First-principles data

According to transition-state theory on HSE06-D3(BJ)//r²SCAN+rVV10, the reaction O-H* + AlCl3 → O-AlCl2* + HCl at a full inhibitor layer of (dimethylamino)trimethylsilane (bound by SiMe3(NMe2) + H* → SiC3H9* + C2H7N; 2.8 per nm²) on a-SiO2 with a surface OH coverage of 4.1 per nm² (1.45 nm² surface unit cell, gas-phase pressure of 10 Pa) (remark: not checked against measurements; one patch of a glass that a learned potential made; the slab has a lower form; with estimated vibrations) has a log10 of the rate constant from the adsorbed state in s⁻¹ at 250 °C of -0.7.